bare C54-TiSi2(001), reaction C4H9S* + H2 → BuSH + H* at a full inhibitor layer of butanethiol (bound by BuSH → C4H9S* + H*; 5.1 per nm²), 1.57 nm² cell by optB88-vdW//r²SCAN+rVV10 (remark: r2SCAN+rVV10 missed its lab check on layers' densities and losses; the slab has a lower form) => reaction energy with the products still adsorbed, referenced to the separated reactants 0.42 eV, ΔE_rxn (separated reactants → separated products) 2.05 eV, E_des of the gaseous product 1.64 eV